DFT results

Compound  Space group  Method  Result
Ba3PtGa3  C2/m  r2SCAN  mean net atomic charge of Ba from Bader analysis 1.13 e; mean net atomic charge of Pt from Bader analysis -1.48 e; mean net atomic charge of Ga from Bader analysis -0.64 e
In2 Mg5 Sr1  Immm, #71  r2SCAN  mean net atomic charge of Sr from Bader analysis 1.36 e; mean net atomic charge of Mg from Bader analysis 1.02 e; mean net atomic charge of In from Bader analysis -3.24 e
Co4 Ge3 In1 La2  P-4m2, #115  r2SCAN  mean net atomic charge of La from Bader analysis 1.51 e; mean net atomic charge of Co from Bader analysis -0.26 e; mean net atomic charge of In from Bader analysis -0.03 e; mean net atomic charge of Ge from Bader analysis -0.65 e
Ca1 F6 Hg1 Mg1  P42nm, #102  r2SCAN  mean net atomic charge of Ca from Bader analysis 1.69 e; mean net atomic charge of Mg from Bader analysis 1.80 e; mean net atomic charge of Hg from Bader analysis 1.35 e; mean net atomic charge of F from Bader analysis -0.81 e
AgBi2NpO8  P-1  r2SCAN  mean net atomic charge of Ag from Bader analysis 1.22 e; mean net atomic charge of Bi from Bader analysis 2.04 e; mean net atomic charge of Np from Bader analysis 2.92 e; mean net atomic charge of O from Bader analysis -1.03 e
Au1 Rh1 Zn1 Zr1  I-4m2, #119  r2SCAN  mean net atomic charge of Zr from Bader analysis 1.70 e; mean net atomic charge of Rh from Bader analysis -0.80 e; mean net atomic charge of Au from Bader analysis -1.04 e; mean net atomic charge of Zn from Bader analysis 0.14 e
Rh2 Sr3 Zn2  Pbcm, #57  r2SCAN  mean net atomic charge of Sr from Bader analysis 1.23 e; mean net atomic charge of Rh from Bader analysis -1.37 e; mean net atomic charge of Zn from Bader analysis -0.48 e
Mo2N  R-3m  r2SCAN  mean net atomic charge of Mo from Bader analysis 0.73 e; mean net atomic charge of N from Bader analysis -1.45 e
Au1 Pd3 Sb6 Te2  R-3, #148  r2SCAN  mean net atomic charge of Pd from Bader analysis -0.39 e; mean net atomic charge of Au from Bader analysis -0.70 e; mean net atomic charge of Sb from Bader analysis 0.28 e; mean net atomic charge of Te from Bader analysis 0.09 e
La1 Li1 O6 Ra1 Te1  F-43m, #216  r2SCAN  mean net atomic charge of Li from Bader analysis 0.91 e; mean net atomic charge of Ra from Bader analysis 1.62 e; mean net atomic charge of La from Bader analysis 2.23 e; mean net atomic charge of Te from Bader analysis 3.38 e; mean net atomic charge of O from Bader analysis -1.36 e
Ga1 Rh4 Y5  P4/mmm, #123  r2SCAN  mean net atomic charge of Y from Bader analysis 1.60 e; mean net atomic charge of Rh from Bader analysis -1.67 e; mean net atomic charge of Ga from Bader analysis -1.30 e
Cs2 F6 Pb1 Rb1  R-3m, #166  r2SCAN  mean net atomic charge of Cs from Bader analysis 0.92 e; mean net atomic charge of Rb from Bader analysis 0.90 e; mean net atomic charge of Pb from Bader analysis 2.02 e; mean net atomic charge of F from Bader analysis -0.79 e